IrAuF8 in C2, no. 5; GGA-PBE; maximum local magnetic moment: 0.82 μ_B; net magnetization: 0.13 T; energetic preference for ferromagnetism over the lowest-lying alternative ordering: 0.0 meV per magnetic atom
Fe(OH)Cl in I-4; r²SCAN; maximum local magnetic moment: 3.39 μ_B; net magnetization: 0.00 T; energetic preference for ferromagnetism over the lowest-lying alternative ordering: -3 meV per magnetic atom
MnTcBr6 in P-31m; r2SCAN+U+rVV10 (remark: the magnetic order is undecided); maximum local magnetic moment: 4.48 μ_B; net magnetization: 0.00 T; energetic preference for ferromagnetism over the lowest-lying alternative ordering: -67.8 meV per magnetic atom
Fe2CoRuSb8 in P2/m; r²SCAN (remark: the magnetic order is undecided); maximum local magnetic moment: 1.52 μ_B; net magnetization: 0.00 T; unsigned degree of spin polarisation at EF: 0.0 %; energetic preference for ferromagnetism over the lowest-lying alternative ordering: -11 meV per magnetic atom